Within r²SCAN, Ti3WCu2 (P4/mmm) is found to have a ΔE_f of -0.03 eV per atom.
Within mBEEF, Sc2MnIr3 (P-3m1) (remark: doubtful: it includes the strain energy of another functional's geometry) is found to have a ΔE_f of -0.77 eV per atom.
Within PBEsol, Pb4GaTaO8 (Cmmm) is found to have a ΔE_f of -1.70 eV per atom.
Within PET-MAD-S 1.6 (machine-learned potential), GeSi5C6 (P-4m2) is found to have a ΔE_f of -0.22 eV per atom.